formula	case	theory	elastic strain energy [meV/atom]	uniaxial stress (+ tensile, − compressive) [GPa]
tetragonal CaC$_2$	+1.5% axial strain along [110] at fixed cross-section	GGA-PBEsol	1.060	1.556